Simulation summary

We ran ωB97M-V with measured sublimation enthalpies on the reaction Ir(EtCp)(chd)(g) + 7 NH3(g) → Ir(s) + C6H6(g) + 7 HCN(g) + 25/2 H2(g) (chd: 1,3-cyclohexadiene) (remark: this method missed its lab check) and found that its reaction enthalpy ΔH at T = 298 K is 12.69 eV. We ran ωB97M-V with measured sublimation enthalpies and rev-vdW-DF2's formation energy of the solid on the TiF4/SiH2Cl2 process 4 TiF4 (gas) + 6 SiH2Cl2 (gas) -> TiSi2 (solid) + 3 TiCl4 (gas) + 4 SiF4 (gas) + 6 H2 (gas) (remark: this method missed its lab check) and found that its reaction enthalpy ΔH at T = 298 K is -5.39 eV.